tetragonal Ba4Mg3Al [P4/mmm]
functional: r2SCAN meta-GGA
permittivity at 633 nm (ε1): -2.3
permittivity at 633 nm (ε2): 14

tetragonal SrIrPdIn2 [P4/nmm]
functional: r2SCAN meta-GGA
permittivity at 633 nm (ε1): -8.2
permittivity at 633 nm (ε2): 15

monoclinic ScRe2O6 [P21/c]
functional: r2SCAN meta-GGA
permittivity at 633 nm (ε1): -1.4
permittivity at 633 nm (ε2): 6.9

tetragonal Hf3Pt12Au [P4/mmm]
functional: r2SCAN meta-GGA
permittivity at 633 nm (ε1): 8.7
permittivity at 633 nm (ε2): 35